{"compound": "trigonal HfZrSnSe₆", "space_group": "P3m1", "method": "GGA-PBEsol", "formation energy [eV per atom]": -0.76}
{"compound": "rhombohedral In₃Al₄P₄Bi₃", "space_group": "R3m", "method": "DFT-LDA", "remark": "doubtful: it includes the strain energy of another functional's geometry", "formation energy [eV per atom]": -0.12}
{"compound": "tetragonal Ca₂MgAg₄Cd₃", "space_group": "P-4m2", "method": "r²SCAN", "formation energy [eV per atom]": -0.20}
{"compound": "monoclinic Hf₂Nb₂C₃", "space_group": "C2/m", "method": "GAM", "remark": "doubtful: it includes the strain energy of another functional's geometry", "formation energy [eV per atom]": -0.28}